Computed values

Task: estimate the PBEsol+D3(BJ) result for a lanthanum atom occupying a barium lattice site (La_Ba) in BaMgB2O5 (C2) (1/6 substitution) (remark: doubtful: it includes the strain energy of another functional's geometry).
Answer: substitution energy 1.70 eV

Q: What does PET-MAD-S 1.6 (machine-learned potential) give for a tin atom occupying a zinc lattice site (Sn_Zn) in Ca2Mg3Zn intermetallic (R-3m) (1/4 substitution)?
A: The substitution energy is -1.04 eV.

Q: What does r2SCAN give for Si substituting for Al (site 3 of 4) in Ca3YAl8 (P3m1) (1 in 24)?
A: The substitution energy is 0.04 eV.

Task: estimate the r2SCAN+rVV10 result for Be substituting for Pb (site 2 of 2) in Pb3O4 (Pbam) (1 in 12).
Answer: substitution energy -1.56 eV

Task: estimate the OFR2 result for a hafnium atom occupying a zirconium lattice site (Hf_Zr) in scandium zirconium phosphide (ScZrP2) (R-3m) (1/7 substitution) (remark: doubtful: it includes the strain energy of another functional's geometry).
Answer: substitution energy 0.20 eV

Q: What does PBEsol give for a germanium atom occupying an aluminum lattice site (Ge_Al) in Fe2CoAl intermetallic (F-43m) (1/8 substitution)?
A: The substitution energy is 0.10 eV.

Task: estimate the HSE06 result for an aluminum atom occupying a zinc lattice site (Al_Zn) in BaPtZn intermetallic (P6_3/mmc) (1/12 substitution).
Answer: substitution energy -0.25 eV

Q: What does r2SCAN give for an antimony atom occupying a tungsten lattice site (Sb_W) in francium tungsten fluoride (Fr2WF6) (Fm-3m) (1/4 substitution)?
A: The substitution energy is -1.30 eV.

Q: What does r2SCAN give for a zirconium atom occupying an aluminum lattice site (Zr_Al) (6-fold site) in Cu2Al3 intermetallic (P-3m1) (1/27 substitution) (remark: doubtful)?
A: The substitution energy is 1.12 eV.

Q: What does r2SCAN give for an antimony atom occupying a copper lattice site (Sb_Cu) in calcium copper oxide (CaCu2O3) (Pmmn) (1/16 substitution)?
A: The substitution energy is -0.13 eV.

Task: estimate the PBEsol result for Au substituting for Hf in HfSiO4 (I41/amd) (1 in 8).
Answer: substitution energy 14.16 eV

Q: What does r2SCAN give for a rubidium atom occupying a strontium lattice site (Rb_Sr) (8-fold site) in beta-Sr2SiO4 (P2_1/c) (1/8 substitution)?
A: The substitution energy is 5.56 eV.

Task: estimate the optB88-vdW result for Ca substituting for Y in Y3Ge5 (P-62c) (1 in 12) (remark: doubtful: it includes the strain energy of another functional's geometry).
Answer: substitution energy 0.64 eV

Task: estimate the PET-OMat-S (machine-learned potential) result for a cobalt atom occupying an iron lattice site (Co_Fe) (next to 8 Fe) in D03 Fe3Al (1/24 substitution).
Answer: substitution energy 0.15 eV

Task: estimate the LDA result for Cd substituting for Zn in Ag2ZnSnTe4 (I-42m) (1 in 4) (remark: doubtful: it includes the strain energy of another functional's geometry).
Answer: substitution energy 0.05 eV

Task: estimate the PBEsol result for a calcium atom occupying a strontium lattice site (Ca_Sr) (12-fold site) in strontium indium oxide (Sr9In3O2) (P-3m1) (1/18 substitution).
Answer: substitution energy -0.13 eV